First-principles data

| formula | symmetry | theory | W–neighbour distance averaged over the 12 closest atoms [Å] |
|---|---|---|---|
| MoW$_{3}$Ir$_{2}$Ni$_{2}$ | No. 42 | r2SCAN | 2.708 |